Calculated properties

## SiCl4/α-Al2O3(1-102), hydroxylated (terminal OH: 4.1 nm⁻², bridging OH: 4.1 nm⁻²), coverage 0.82 per nm², reacted: split into SiCl3 (on O) and Cl (on Al), 1 Si-Cl bond opened
RPBE-D3//r2SCAN+rVV10 results
remark: not checked against measurements; other products may be lower
reactive adsorption energy from the gas (negative if exothermic): -1.51 eV

## Hf(NEt2)4 adsorbed on hydroxylated anatase TiO2(001), with 4.7 terminal OH per nm², coverage 0.39 per nm², reacted: HfC16H41N4 (with H from the surface, unbound)
rev-vdW-DF2//r2SCAN+rVV10 results
remark: not checked against measurements; the real surface's reconstruction is left out; other products may be lower
reactive adsorption energy from the gas (negative if exothermic): -1.92 eV

## SF6 adsorbed on the bare (111) facet of Ir, coverage 0.98 per nm², reacted: split into SF3 (on Ir) and 3 × F (on Ir), 3 S-F bonds opened
vdW-DF2 results
remark: the same calculation in r2SCAN+rVV10 missed its lab check; other products may be lower
reactive adsorption energy from the gas (negative if exothermic): -2.38 eV

## H2/AlN(10-10), clean surface, coverage 1.08 per nm², reacted: split into H (on N) and H (on Al), 1 H-H bond opened
ωB97M-V//r2SCAN+rVV10 results
remark: not checked against measurements; other products may be lower
reactive adsorption energy from the gas (negative if exothermic): -1.40 eV

## SiH2(NEt2)2 adsorbed on bare W(110), coverage 0.67 per nm², reacted: split into SiC8H21N2 (on W) and H (on W), 1 C-H bond opened
r2SCAN+rVV10 results
remark: this method missed its lab check; other products may be lower
reactive adsorption energy from the gas (negative if exothermic): -4.36 eV

## XeF2 adsorbed on bare amorphous InGaZnO4, coverage 0.86 per nm², reacted: split into Xe (on Zn) and 2 × F (on Ga), 2 Xe-F bonds opened
ωB97M-V//r2SCAN+rVV10 results
remark: not checked against measurements; one small patch, and a learned potential made the glass; other products may be lower
reactive adsorption energy from the gas (negative if exothermic): -3.23 eV

## clean Si0.5Ge0.5(100)-p(2×2) with buckled dimers and adsorbed Si2H6, coverage 0.82 per nm², reacted: split into SiH3 (on Si) and SiH3 (on Ge), 1 Si-Si bond opened
ωB97M-V//r2SCAN+rVV10 results
remark: the same calculation in r2SCAN+rVV10 missed its lab check; one random arrangement of the alloy; other products may be lower
reactive adsorption energy from the gas (negative if exothermic): -2.36 eV

## Si(100)-(2×1) with one H on each dimer atom and adsorbed CF, coverage 0.85 per nm², reacted: its C on 2 Si, inserted into a surface bond, and in the surface 1 Si-Si bond opened
RPBE-D3//r2SCAN+rVV10 results
remark: not checked against measurements
reactive adsorption energy from the gas (negative if exothermic): -3.20 eV

## tBuCOOH adsorbed on hydroxylated monoclinic HfO2(-111), with 2.3 terminal OH and 2.3 bridging OH per nm², coverage 0.76 per nm², reacted: split into C5H9O2 (on Hf) and H (on O), 1 O-H bond opened
ωB97M-V//r2SCAN+rVV10 results
remark: not checked against measurements; other products may be lower
reactive adsorption energy from the gas (negative if exothermic): -2.76 eV

## BCl3 on low-cristobalite SiO2(101) with OSiMe3 and OH densities of 2.4 and 2.4 per nm², respectively, coverage 0.61 per nm², reacted: split into BCH3Cl2 (with CH3 from the surface, unbound) and Cl (on Si), 1 B-Cl bond opened
RPBE-D3//r2SCAN+rVV10 results
remark: not checked against measurements; one of several forms of this termination; other products may be lower
reactive adsorption energy from the gas (negative if exothermic): -0.97 eV

## SiH2I2 adsorbed on the hydroxylated monoclinic ZrO2 (-111) surface (4.5 bridging OH/nm²), coverage 0.75 per nm², reacted: split into SiH2 (on O and Zr), I (on Zr) and I (unbound), 2 I-Si bonds opened
HSE06-D3//r2SCAN+rVV10 results
remark: not checked against measurements; other products may be lower
reactive adsorption energy from the gas (negative if exothermic): -3.16 eV

## O3/O-terminated TiN(111), the O filling every site of the would-be next N layer, coverage 1.08 per nm², reacted: split into O (on Ti) and O2 (on Ti), 1 O-O bond opened
vdW-DF2 results
remark: not checked against measurements; an idealized termination; other products may be lower
reactive adsorption energy from the gas (negative if exothermic): -7.26 eV